First-principles data

Compound	Case	Method	Remark	Energy of a hydroxyl with two nearby trapped electrons relative to the hydride in charge state -1 [eV]
interstitial H in amorphous In-Sc oxide (In:Sc = 5:1)	mean over sites	HISS	a learned potential made the glass; not checked against measurements; some of its traps are shallow in r2SCAN, and may ionise in a larger cell	-0.24
interstitial H in amorphous In-Zn oxide (In:Zn = 1:3)	mean over sites	HSE06 (relaxed in HSE06)	a learned potential made the glass; not checked against measurements; some of its traps are shallow in r2SCAN, and may ionise in a larger cell	-0.14
interstitial H in non-crystalline In-Ta oxide of metal ratio In:Ta = 5:1	mean over sites	HSE06	a learned potential made the glass; not checked against measurements; some of its traps are shallow in r2SCAN, and may ionise in a larger cell	-0.63
H_i defect in amorphous Ga-Sn-Zn oxide, cation ratio Ga:Sn:Zn = 1:2:4	mean over sites	HSE06	a learned potential made the glass; not checked against measurements	-1.11